1. Mg$_{17}$Y$_{2}$ (space group R$\bar{3}$m): r2SCAN ħω_p 3.33 eV, rms band velocity at the Fermi level 5.26 ×10⁵ m/s, product of electrical resistivity ρ and carrier mean free path λ 24.9 ×10⁻¹⁶ Ω m², ω$_{p}$,min 3.20 eV, largest principal plasma frequency 3.58 eV, ρλ product along the best axis 21.8 ×10⁻¹⁶ Ω m²
2. CoSc$_{4}$ (space group I4$_{1}$/amd): r2SCAN ħω_p 2.01 eV, rms band velocity at the Fermi level 1.82 ×10⁵ m/s, product of electrical resistivity ρ and carrier mean free path λ 23.9 ×10⁻¹⁶ Ω m², ω$_{p}$,min 1.93 eV, largest principal plasma frequency 2.04 eV, ρλ product along the best axis 23.3 ×10⁻¹⁶ Ω m²
3. Au$_{3}$Rb$_{6}$O (space group R$\bar{3}$): r2SCAN ħω_p 1.19 eV, rms band velocity at the Fermi level 2.53 ×10⁵ m/s, product of electrical resistivity ρ and carrier mean free path λ 90.3 ×10⁻¹⁶ Ω m², ω$_{p}$,min 1.12 eV, largest principal plasma frequency 1.33 eV, ρλ product along the best axis 77.4 ×10⁻¹⁶ Ω m²
4. tetragonal As2NdNi2 (space group P4/nmm): r2SCAN ħω_p 3.91 eV, rms band velocity at the Fermi level 5.42 ×10⁵ m/s, product of electrical resistivity ρ and carrier mean free path λ 18.4 ×10⁻¹⁶ Ω m², ω$_{p}$,min 3.09 eV, largest principal plasma frequency 4.26 eV, ρλ product along the best axis 15.1 ×10⁻¹⁶ Ω m²
5. tetragonal GdC$_{2}$: r2SCAN ħω_p 5.96 eV, rms band velocity at the Fermi level 8.76 ×10⁵ m/s, product of electrical resistivity ρ and carrier mean free path λ 12.5 ×10⁻¹⁶ Ω m², ω$_{p}$,min 5.91 eV, largest principal plasma frequency 6.04 eV, ρλ product along the best axis 12.0 ×10⁻¹⁶ Ω m²
6. MgPd14Al (space group P4/mmm): r2SCAN ħω_p 4.63 eV, rms band velocity at the Fermi level 3.49 ×10⁵ m/s, product of electrical resistivity ρ and carrier mean free path λ 9.61 ×10⁻¹⁶ Ω m², ω$_{p}$,min 4.17 eV, largest principal plasma frequency 4.84 eV, ρλ product along the best axis 8.96 ×10⁻¹⁶ Ω m²
7. Cu$_{2}$Th (space group P6/mmm): r2SCAN ħω_p 4.83 eV, rms band velocity at the Fermi level 5.28 ×10⁵ m/s, product of electrical resistivity ρ and carrier mean free path λ 12.5 ×10⁻¹⁶ Ω m², ω$_{p}$,min 3.95 eV, largest principal plasma frequency 5.21 eV, ρλ product along the best axis 10.8 ×10⁻¹⁶ Ω m²
8. Sc$_{4}$Mg$_{3}$S$_{8}$ (space group C2/m): r2SCAN ħω_p 3.27 eV, rms band velocity at the Fermi level 5.28 ×10⁵ m/s, product of electrical resistivity ρ and carrier mean free path λ 24.6 ×10⁻¹⁶ Ω m², ω$_{p}$,min 2.99 eV, largest principal plasma frequency 3.50 eV, ρλ product along the best axis 21.8 ×10⁻¹⁶ Ω m²
9. PtFeHf$_{2}$ (space group P4/mmm): r2SCAN ħω_p 5.23 eV, rms band velocity at the Fermi level 5.48 ×10⁵ m/s, product of electrical resistivity ρ and carrier mean free path λ 10.5 ×10⁻¹⁶ Ω m², ω$_{p}$,min 4.66 eV, largest principal plasma frequency 5.49 eV, ρλ product along the best axis 9.61 ×10⁻¹⁶ Ω m²
10. Ga$_{3}$In$_{5}$Sr$_{2}$ (space group P$\bar{4}$m2): r2SCAN ħω_p 3.58 eV, rms band velocity at the Fermi level 8.11 ×10⁵ m/s, product of electrical resistivity ρ and carrier mean free path λ 33.7 ×10⁻¹⁶ Ω m², ω$_{p}$,min 2.03 eV, largest principal plasma frequency 4.14 eV, ρλ product along the best axis 25.6 ×10⁻¹⁶ Ω m²
11. Y2Ti4Cu3N3 (space group C2/c): r2SCAN ħω_p 2.75 eV, rms band velocity at the Fermi level 2.42 ×10⁵ m/s, product of electrical resistivity ρ and carrier mean free path λ 17.3 ×10⁻¹⁶ Ω m², ω$_{p}$,min 1.68 eV, largest principal plasma frequency 3.25 eV, ρλ product along the best axis 12.7 ×10⁻¹⁶ Ω m²
12. Fe$_{4}$Ta$_{4}$Si$_{7}$ (space group I4/mmm): r2SCAN ħω_p 2.29 eV, rms band velocity at the Fermi level 2.41 ×10⁵ m/s, product of electrical resistivity ρ and carrier mean free path λ 24.5 ×10⁻¹⁶ Ω m², ω$_{p}$,min 2.16 eV, largest principal plasma frequency 2.54 eV, ρλ product along the best axis 21.9 ×10⁻¹⁶ Ω m²